compound & symmetry & functional & formation energy from the elements [eV per atom] \\
\hline
Au$_{4}$PdSr & #216 & DFT-PBEsol & -0.38 \\